First-principles data

With DFT-r2SCAN, we obtain for a complex of C on the Si site and substitutional O on the C site (CSi–OC) in 4H-carborundum (No. 186) (4H polytype, charge +2, on the Si site with 4 C at 1.88 to 1.89 Å and the C site with 4 Si at 1.88 to 1.90 Å) (remark: such values missed their lab check) an initial-state C 1s core-level binding energy shift relative to the pristine crystal for an atom 1.4 Å from the defect center of 4.63 eV, an initial-state C 1s core-level binding-energy shift relative to the perfect crystal (single atom 2.1 Å from the defect center, lower value of the 2 inequivalent sites at that distance) of 1.93 eV, an initial-state C 1s core-level binding energy shift relative to the pristine crystal, averaged over 2 atoms at 2.1 Å from the defect center (higher value of 2 inequivalent site types at that distance) of 2.01 eV, an initial-state C 1s core-level shift (CLS) in binding energy vs. pristine bulk, mean over 2 atoms 3.2 Å from the defect centre of 0.93 eV, an initial-state C 1s core-level shift (CLS) in binding energy vs. pristine bulk, mean over 2 atoms 3.7 Å from the defect centre of 0.73 eV and an initial-state C 1s core-level shift (CLS) in binding energy vs. pristine bulk, mean over 2 atoms 4.0 Å from the defect centre of 0.67 eV.
Calculations on the recoil ejection of Cu from the surface of initially clean Cu(111) with 13.7 H atoms added per nm² (kick along the outward normal to the Cu atom, which has 9 Cu-Cu and 3 Cu-H bonds to the surface and lies 0.79 Å below the highest atom, 0.66 nm² cell at 0 K, one trajectory after a recoil of 5.653 eV) with r²SCAN molecular dynamics yield a force on copper directed back towards the surface at 130.55 fs of 0.61 eV/Å and a force on copper directed back towards the surface at 174.55 fs of 0.27 eV/Å.
With rev-vdW-DF2, we obtain for Pt(PF3)* dissociation into Pt* and PF3* on Si-terminated PtSi(011) (b < a < c setting) (remark: this method missed its lab check) a barrier height from the adsorbed reactant to the transition state of 1.55 eV.
Calculations on HfCl4 adsorbed on a full inhibitor layer of aniline (bound by aniline → C6H6N* + ½ H2; 1.9 per nm²), less one molecule per cell, on bare Ru(0001) (1.57 nm² cell) with transition-state theory on optB88-vdW//r²SCAN+rVV10 (remark: not checked against measurements; with estimated vibrations) yield a k_B T² d ln k_des/dT for molecular desorption at 250 °C of 2.84 eV, a base-10 logarithm of the rate constant for desorption of the intact molecule in s⁻¹ at 150 °C of -16.2, a base-10 logarithm of the rate constant for desorption of the intact molecule in s⁻¹ at 250 °C of -9.7 and a base-10 logarithm of the rate constant for desorption of the intact molecule in s⁻¹ at 350 °C of -5.4.
With ωB97M-V/C-PCM//B3LYP-D4, we obtain for Ge-Sn bond breaking by HF2⁻(aq) in GeSn modeled as a GeH2(OH)-SnH3 cluster (3 further explicit waters, etchant at 1 mol/L, direct path with no adduct) (remark: this method missed its lab check; no saddle was found, so a constrained structure stands in for it) a free energy of TS1 (forming Ge-F, breaking Ge-Sn) relative to isolated reactants at 25 °C of 98.8 kJ mol⁻¹.
With DFT (LDA), we obtain for polar orthorhombic (Pca21) Hf0.5Zr0.5O2 with Ti on 12.5% of the cation sites (stress-free, one quasi-random Hf14Zr14Ti4O64 cell, uniform polarization reversal with oxygen crossing the cation planes, through Pbcm) (remark: not checked against measurements) a polarization reversal barrier of 115.9 meV per formula unit, an energy of the switched state relative to the initial state, with the dopant sites unchanged of 0.3 meV per formula unit and a spontaneous polarization P_s (half the switched charge along c) of 67.3 μC/cm2.
With r²SCAN on r²SCAN+rVV10 geometries, we obtain for one CO molecule in amorphous SiBCN with 8 at.% H (Si28B24N54C8H10 model) (remark: not checked against measurements; the glass is a bond-switching model; for the intact gas, which may also react with the glass; may be too low, as a cell with no path isn't counted) a permeation energy barrier ΔE_perm (top of the easiest pathway through the glass, with the free gas as zero), median value for 4 cells of 1.23 eV.
Calculations on CH3CHO on Co/Si-terminated CoSi2(110) with rev-vdW-DF2 yield a minimum adsorbate–surface C–Si distance of 1.96 angstrom, a minimum adsorbate–surface O–Si distance of 1.67 angstrom, a d_max(C-H) within the adsorbate of 1.11 angstrom, a C–C bond length in the adsorbate of 1.52 angstrom and an intra-adsorbate C–O bond length of 1.44 angstrom.
With B2GP-PLYP-D3(BJ)//ωB97X-D3(BJ), we obtain for the gas-phase dissociative ionization e⁻ + NiCl2(NCMe) → NiCl2 + MeCN⁺ + 2 e⁻ (NCMe: acetonitrile) (remark: not checked against measurements) an E_th (thermochemical, 0 K) of 13.06 eV.
With r²SCAN+rVV10, we obtain for vacancy-compensated Gd-doped Hf0.5Zr0.5O2 in the antipolar Pbca structure, 6.25% Gd on cation sites, 1.56% V_O on O sites (clamped to the polar phase's (111) plane at -3% biaxial strain, in its own lowest orientation, one quasi-random Hf15Zr15Gd2O63 cell) a cell volume per cation of 32.57 Å³ and a σ_in-plane, mean (+ tensile, − compressive) of -12.8 GPa.
With r²SCAN-D4/SMD//B3LYP-D4 with 12 explicit outer waters, we obtain for the reaction [Cr(H2O)6]³⁺ + F⁻ ⇌ [CrF(H2O)5]²⁺ + H2O in aqueous solution (remark: the same calculation in ωB97M-V/SMD missed its lab check; the method's mean absolute error on like measurements is 1.9 log units) a common logarithm of the equilibrium binding constant at 25 °C of 4.4.
With DFT-PBEsol, we obtain for Al on the Cu sublattice at the metastable structure of the Σ5 (310)[001] symmetric tilt boundary in θ-CuAl2 (one antisite atom per 0.91 nm²) (remark: not checked against measurements) an embrittling potency per antisite atom in the Rice-Wang model, in the sign convention negative = embrittler and positive = cohesion enhancer, for the most stable site on either fracture surface of -0.65 eV.
Calculations on Si(nPr)(OMe)3 adsorbed on bare Cu2O(111) (coverage 0.81 per nm², intact) with r²SCAN+rVV10 yield a substrate deformation energy E_def,sub of 1.20 eV, an adsorbate contribution to the deformation energy of 3.82 eV, an adsorbate-surface interaction energy relative to the deformed fragments of -7.00 eV and an E_c^nl contribution to E_ads of -0.80 eV.
Calculations on the reaction O-H* + O-Hf(NEtMe)3* → (O)2Hf(NEtMe)2* + HNEtMe (later ligand exchange; following O-H* + Hf(NEtMe)4 → O-Hf(NEtMe)3* + HNEtMe; the grafted Hf is bonded to one O of the surface) on Si(100)-(2×1), with one OH and one H on each dimer, and every OH on the same side of the row (1.18 nm² cell) with RPBE//r²SCAN+rVV10 (remark: not checked against measurements; may be largely strain) yield a reaction energy to the separated products of -0.86 eV, an E_rxn, adsorbed final state, no desorption of -0.73 eV and a desorption energy of the gaseous product of -0.14 eV.
With harmonic transition-state theory on RPBE//rev-vdW-DF2, we obtain for CHCHCH* → C2H2* + CH* on Si-terminated IrSi(011) (b < a < c) a log10 of the forward rate constant in s⁻¹ at 200 °C of -8.0, a log10 of the forward rate constant in s⁻¹ at 300 °C of -4.4, a log10 of the forward rate constant in s⁻¹ at 400 °C of -1.8 and a log10(k_rev/s⁻¹) at 300 °C, per site at unit coverages of 7.5.
Calculations on the bcc Mo(110) / 7 atomic planes of N-terminated WC-type TaN(0001) / bcc Mo(110) junction (listed from the bottom up, matched at 15:14:15 surface cells, strained by up to 0.9%, close-packed rows parallel) with DFT-PBEsol (remark: the same calculation in r2SCAN missed its lab check; an idealized interface) yield a W_ad between the TaN and the upper Mo of 5.69 J/m^2.
Calculations on HF on a fluorinated rutile TiO2(110) slab with 5.2 terminal and 5.2 bridging F per square nanometre (coverage 0.87 per nm², intact) with RPA@PBEsol//r²SCAN+rVV10 (remark: not checked against measurements; depends on the slab's thickness; the surface is metastable, as it has a lower form) yield an adsorption energy, defined as E(adsorbate/surface) − E(surface) − E(free adsorbate) of -0.17 eV.
Calculations on substitutional P on the Si site (PSi) in sinoite (disilicon dinitride oxide) (in its lowest form at each charge) with DD-r²SCAN (remark: not checked against measurements) yield a min eig(P_ij), elastic dipole tensor, q = +1, E_F − E_VBM = 0 (positive for expansion) of -9.4 eV, an intermediate principal value of the force dipole tensor (elastic dipole, positive for dilation of the crystal) in the +1 charge state, E_F at the valence band top of -7.8 eV and an elastic dipole tensor, max. principal value (q = +1, E_F at VBM, > 0 for expansion) of -5.6 eV.
Calculations on the gas-phase dissociation InCl2(OtBu)⁺ → InCl(OtBu) + Cl⁺ with ωB97M-V//ωB97X-D3(BJ) (remark: not checked against measurements; the ion is at best metastable) yield a reaction energy for dissociation at 0 K of 7.59 eV.
Calculations on the N dopant at the O site of amorphous In-Zn-O with cation ratio In:Zn = 1:1 (at an O site originally bonded to Zn at 1.95 Å, In at 2.05 Å, In at 2.11 Å, Fermi level at the conduction band minimum, against ½N2 and ½O2) with HISS (remark: a learned potential made the glass; not checked against measurements, and a related check on crystals missed; a single hole may be bound too weakly; one site in one model) yield a defect formation energy, q = 0 of 4.63 eV.
With ωB97M-V//ωB97X-D3(BJ), we obtain for the gas-phase dissociative electron attachment e⁻ + InHMe → InH⁻ + CH3 (remark: not checked against measurements) an E_th (thermochemical, 0 K) of 0.89 eV.
With DFT-r2SCAN, we obtain for an O atom (bonded to 1 In, 1 Ga and 2 Zn; 2.50 Å from the defect) at an O vacancy holding two H (charge 0; as two H on metals; the missing O was bonded to 2 In and 2 Ga; nearest metals Ga at 1.8 Å, In at 2.1 Å, Ga at 2.4 Å, In at 2.5 Å and In at 3.6 Å) in amorphous phase of InGaZnO4 (270 K/ps quench) (remark: such values missed their lab check; a learned potential made the glass; the sign means little, as η is near 1) an electric quadrupole coupling constant C_Q of the O-17 nucleus of 4.90 MHz and an asymmetry parameter of the nuclear quadrupole interaction of 0.93.
Calculations on wurtzite AlN with Sc on 16.7% of the cation sites ((0001) film at +2% biaxial strain, one quasi-random Al40Sc8N48 cell) with DFT-r2SCAN (remark: not checked against measurements) yield a clamped static relative permittivity perpendicular to the c axis of 8.98 and a static relative permittivity ε_r along c at constant strain of 11.92.
Calculations on the displacement of H2O from [Ir(H2O)6]³⁺ by NH3 to form [Ir(NH3)(H2O)5]³⁺ in aqueous solution with PBE0-D3(BJ)/SMD//B3LYP-D4 with no outer waters (remark: the same calculation in ωB97M-V/SMD missed its lab check; the method's mean absolute error on like measurements is 8.8 log units) yield a common logarithm of the equilibrium binding constant at 25 °C of 16.5.